DFT results

When V_O with added F near the a-La₂O₃/a-SiO₂ interface (2.4 Å from interface 1 on the amorphous La₂O₃ side) is calculated with TASK (remark: one site in one model; the glass itself may hold the carrier; includes a wider rearrangement of the stack; the same calculation in HSE06 missed its lab check), the defect level (0/-1) above EV of a-La₂O₃ is 4.31 eV.